Simulation summary

Calculations on AlB2-type zirconium boride (-2% uniaxial strain along [1-100]) with r2SCAN meta-GGA yield a mean strain normal to the load axis of 0.304 %.

Calculations on tetragonal ErIrSi3 (No. 107) (+1.6% uniaxial strain along [001]) with DFT (PBEsol) yield a mean strain normal to the load axis of -0.567 %.